DFT results

At the revM11 level, CsGeBr₃ (caesium germanium bromide) (#123) shows an onset energy of strong light absorption (abs. coeff. 10/μm) of 6.011 eV, a power reflection coefficient at 589 nm of 10.21 %, a real part of the complex refractive index at 589 nm of 1.939, an extinction coefficient k at 589 nm of 0.000, a real part of the complex refractive index at 193 nm of 2.710 and an extinction coefficient k at 193 nm of 0.528.
At the rev-vdW-DF2 level, ordered BiSbSe₁.₅Te₁.₅ (#160) (R3m ordered phase, 0% dissimilar pairs) shows a relative energy vs. the R-3m ordering with 0% heteroatomic pairs of 4.489 meV per atom.
According to DFT (PBEsol), RePt₃ (#194) has a C44 of 94.31 GPa, a Poisson's ratio (Voigt–Reuss–Hill average) of 0.335, a longitudinal wave speed cL in a polycrystal of 4.688 km/s, a transverse sound velocity vt of the polycrystalline aggregate of 2.334 km/s and a Debye temperature (elastic) of 317.1 K.
At the OFR2 level, ordered Sr₂.₅Ca₀.₅Hg₂ (#123) shows an electronic density of states near the Fermi level (within about 0.2 eV) of 0.775 states/eV per atom.
According to MACE-MPA-0 (machine-learned potential), Cu₂CdSnSeTe₃ (#40) has a bulk elastic modulus of 42 GPa.
At the GLLB-SC level, ordered PbS₀.₄Se₀.₄Te₀.₂ (#12) shows a calculated minimum vertical band gap of 0.995 eV.
At the r2SCAN meta-GGA level, Pt6HfGe4 (P-6m2) shows an electronic density of states near the Fermi level (within about 0.4 eV) of 0.302 states/eV per atom, a GH of 40.62 GPa, a Young's modulus (Voigt–Reuss–Hill average) of 112.8 GPa, a C11 of 211.4 GPa, a C12 of 129.7 GPa and a C13 of 157.5 GPa.
According to DFT-LDA, TiRhPtCu (Pmmm) (at 6 GPa) has an electronic density of states near the Fermi level (within about 0.2 eV) of 0.201 states/eV per atom and an avg. Fermi velocity vF of 4.281 10⁵ m/s.
At the PET-MAD-S 1.6 (machine-learned potential) level, Ta2VMo5 (I4/mmm) shows a V/N of 15.9 Å³ per atom.
According to MACE-MPA-0 (machine-learned potential), Ta₇Cr₆ (#166) has a GH of 57.70 GPa, a Young's modulus (Voigt–Reuss–Hill average) of 158.9 GPa, a C11 of 309.9 GPa, a C12 of 180.3 GPa, a C13 of 173.4 GPa and a C33 of 274.6 GPa.
At the rVV10 level, CH₆N₃O₄Re (#2) (external pressure of 4 GPa) shows a median of the optical transition energies of 7.167 eV.
According to PBEsol+SOC, UNi₂B₂C (#139) (uniaxially strained by +0.75% along [110]) has a calculated energy gap of 0.00 eV.